Simulation summary

AlF3, F knock-on, α-AlF3 structure, bonded to 2 Al, 176-atom cell at 0 K, kicked about 3° off the line of one of its bonds, towards that neighbour, 3° from pointing at a bonded neighbour, 124° from the c axis, on a line that passes 0.1 Å from the Al atom 1.8 Å ahead by r²SCAN molecular dynamics (remark: not checked against measurements) => stored energy E_stored of the relaxed displacement damage from a primary knock-on atom of 56.3 eV 5.54 eV, stored energy E_stored of the relaxed displacement damage from a primary knock-on atom of 61.6 eV 5.52 eV
Sb2Te3, Te knock-on, tetradymite structure, bonded to 6 Sb, 140-atom cell at 0 K, at r2SCAN+rVV10's lattice, kicked along [0.09 0.91 -1 -0.23], 41° from pointing at a bonded neighbour, on a line that passes 0.9 Å from the Te atom 4.3 Å ahead, one trajectory after a recoil of 17.2 eV by PBEsol on r²SCAN geometries (remark: not checked against measurements) => stored energy of the relaxed damage 3.19 eV